Computed values

scandium indium gallium oxide (Sc2InGaO6) (space group R3) was studied in DFT-PBE, where its electron band mass equals 0.39 m_0.